Calculated properties

* rhombohedral ThNF (R-3m, #166): r²SCAN+rVV10 theoretical density 9.44 g/cc, ΔE vs. competing phases -117 meV per atom, cohesive energy of the solid 7.19 eV atom⁻¹